DFT results

formula, system, functional, remark, energy (enthalpy) relative to AbbA BccB stacking [meV per unit cell], interlayer separation measured between the facing planes of atoms [angstrom]
parallel bilayer of InSe in AbbA AbbA stacking, "P_⊥ = 8 GPa, sites bottom → top, anions uppercase", rev-vdW-DF2, not checked against measurements; sensitive to the choice of valence shells, 625.18, 3.120